Simulation summary

Compound, System, Method, Remark, Areal number density of film Ba to electrode Ru contacts [per nm²], min. contact length (film Ba to electrode Ru) [Å], Mean interfacial bond length between film Ba and electrode Ru [Å], Areal number density of film Ba to electrode Sr contacts [per nm²], min. contact length (film Ba to electrode Sr) [Å], Mean interfacial bond length between film Ba and electrode Sr [Å]
a shorted capacitor of tetragonal (P4mm) BaTiO3 (001) between RuO2-ended SrRuO3(001) electrodes, "17 cation planes thick, ending in BaO, at -2% biaxial strain, cubic perovskite SrRuO3 strained to fit the film, abrupt single-domain model, at the interface that the polarization points toward", r2SCAN+rVV10, not checked against measurements, 26.5, 3.38, 3.38, 6.6, 3.99, 3.99